First-principles data

| Crystal | Symmetry | Case | Functional | Remark | Result |
|---|---|---|---|---|---|
| Ag2Cu3Al5 | Cm | - | DFT-LDA | - | density of states within about 0.4 eV of the Fermi level 0.229 states/eV per atom |
| AuCu4Hf | F-43m | neutral Au vacancy (V_Au), simulation box of 24 atoms | r2SCAN-L | - | density of states within about 0.4 eV of the Fermi level 0.455 states/eV per atom |
| Heusler Co2GaV | - | - | optB86b-vdW | - | density of states within about 0.4 eV of the Fermi level 0.728 states/eV per atom; spin polarisation near the Fermi level 43.28 %; largest spin moment on one atom 0.905 μB |
| N8Y5Zr3 | R-3m | substitutional Bi impurity at the Zr site (Bi_Zr), sublattice concentration 1/6 | DFT (PBEsol) | - | density of states within about 0.4 eV of the Fermi level 0.182 states/eV per atom |
| Ti5Ge3 | P63/mcm | Ta substituting for Ge, 1 in 12 | SOGGA | - | density of states within about 0.4 eV of the Fermi level 0.851 states/eV per atom |
| AsCuGeSe | R3m | neutral Cu antisite on the As site (Cu_As), simulation box of 28 atoms | r2SCAN meta-GGA | - | density of states within about 0.4 eV of the Fermi level 0.237 states/eV per atom |
| MoSi3Ti4 | Cmmm | neutral Ti antisite on the Mo site (Ti_Mo), simulation box of 32 atoms | r2SCAN+D3(BJ) | - | density of states within about 0.4 eV of the Fermi level 0.728 states/eV per atom |
| Ba3Si4Zn4 | Immm | - | DFT (PBEsol) | - | density of states within about 0.4 eV of the Fermi level 0.352 states/eV per atom |
| Nb2MnSi2 | P4/mbm | - | HSE12s | not the ground state | density of states within about 0.4 eV of the Fermi level 0.319 states/eV per atom; spin polarisation near the Fermi level 57.76 %; largest spin moment on one atom 4.163 μB |
| Ni3Ti-type Pt3Ti | - | substitutional Lu impurity at the Ti site (Lu_Ti) (site 2 of 2), sublattice concentration 1/8 | r2SCAN+SOC | - | density of states within about 0.4 eV of the Fermi level 0.449 states/eV per atom |
| Fe6GeMn | P-6m2 | substitutional Cr impurity at the Fe site (Cr_Fe) (site 2 of 2), sublattice concentration 1/18 | DFT (PBEsol) | doubtful | density of states within about 0.4 eV of the Fermi level 1.083 states/eV per atom; spin polarisation near the Fermi level -1.87 %; net spin moment of the cell 16.11 μB; largest spin moment on one atom 2.393 μB |
| Al5AsSe4 | Immm | - | r2SCAN-L | - | density of states within about 0.4 eV of the Fermi level 0.336 states/eV per atom |
| BiO2Y2 | I4/mmm | substitutional Mg impurity at the Y site (Mg_Y), sublattice concentration 1/10 | DFT (PBEsol) | - | density of states within about 0.4 eV of the Fermi level 0.135 states/eV per atom |
| D022 titanium trialuminide | - | substitutional Sc impurity at the Al site (Sc_Al) (site 1 of 2), sublattice concentration 1/27 | r2SCAN meta-GGA | - | density of states within about 0.4 eV of the Fermi level 0.473 states/eV per atom |
| Te2Ti3 | I4/mmm | neutral Te antisite on the Ti site (Te_Ti) (9-fold site), simulation box of 45 atoms | r2SCAN+rVV10 | - | density of states within about 0.4 eV of the Fermi level 0.711 states/eV per atom |
| PtS6Ta2 | C2/m | substitutional Se impurity at the S site (Se_S) (site 2 of 3), sublattice concentration 1/18 | rVV10 | - | density of states within about 0.4 eV of the Fermi level 0.134 states/eV per atom |
| C24Mo13Si2Ti13 | R3 | dopants on nearby sites | r2SCAN meta-GGA | doubtful: the cells may differ in a second way, such as a distortion that only some of them made, so their differences needn't come from the stated change | density of states within about 0.4 eV of the Fermi level 0.115 states/eV per atom |
| GaInSn2 | P4/mmm | substitutional Tl impurity at the In site (Tl_In), sublattice concentration 1/8 | DFT (PBEsol) | doubtful: the cells may differ in a second way, such as a distortion that only some of them made, so their differences needn't come from the stated change | density of states within about 0.4 eV of the Fermi level 0.477 states/eV per atom |
| SnTa3 | Pm-3n | - | DFT (PBEsol) | - | density of states within about 0.4 eV of the Fermi level 1.012 states/eV per atom |
| CN7Nb3Ti5 | Cm | substitutional Bi impurity at the Ti site (Bi_Ti) (site 3 of 4), sublattice concentration 1/10 | DFT (PBEsol) | - | density of states within about 0.4 eV of the Fermi level 0.390 states/eV per atom |
| AsCu3S4 | Fmm2 | - | DFT (PBEsol) | - | density of states within about 0.4 eV of the Fermi level 0.257 states/eV per atom |
| FeIr3 | Pm-3m | - | r2SCAN meta-GGA | - | density of states within about 0.4 eV of the Fermi level 0.864 states/eV per atom; spin polarisation near the Fermi level 24.09 % |
| alpha-titanium(III) oxide | - | substitutional Sc impurity at the Ti site (Sc_Ti), sublattice concentration 1/16 | r2SCAN+rVV10 | - | density of states within about 0.4 eV of the Fermi level 0.428 states/eV per atom |
| Sc5Te2 | Cmcm | - | HSE06 hybrid DFT | - | density of states within about 0.4 eV of the Fermi level 0.768 states/eV per atom |
| Sn5Ge9 | Cm | neutral Ge-on-Sn antisite (site 5 of 5), 42-atom cell | DFT (PBEsol) | - | density of states within about 0.4 eV of the Fermi level 0.084 states/eV per atom |
| TiTa5C3 | R3 | neutral Ti vacancy, 36-atom cell | r2SCAN+D3(BJ) | - | density of states within about 0.4 eV of the Fermi level 0.448 states/eV per atom |
| AuY2Zn | Fm-3m | - | SG4 | - | density of states within about 0.4 eV of the Fermi level 0.763 states/eV per atom |
| η-Cu3OTi3 | - | substitutional S impurity at the O site (S_O), sublattice concentration 1/4 | r2SCAN+rVV10 | doubtful: the average over energy may be far from the value at the Fermi level itself, and can even change the other way | density of states within about 0.4 eV of the Fermi level 0.855 states/eV per atom |
| TiMoSiGe | Pmm2 | Bi substituting for Ge, 1 in 8 | DFT (PBEsol) | - | density of states within about 0.4 eV of the Fermi level 0.627 states/eV per atom |
| Hf2Se8TiZr | P2 | - | rev-vdW-DF2 | - | density of states within about 0.4 eV of the Fermi level 0.238 states/eV per atom |
| Ge6Os7Sc4 | Im-3m | substitutional Ta impurity at the Sc site (Ta_Sc), sublattice concentration 1/8 | vdW-DF | - | density of states within about 0.4 eV of the Fermi level 0.653 states/eV per atom |
| CrCu4FeSe8Si2 | Amm2 | - | r2SCAN meta-GGA | - | density of states within about 0.4 eV of the Fermi level 0.163 states/eV per atom; spin polarisation near the Fermi level 52.29 %; energy of mixing from Cu2FeSiSe4 and Cu2CrSiSe4 in the I-42m structure 2.117 meV/atom |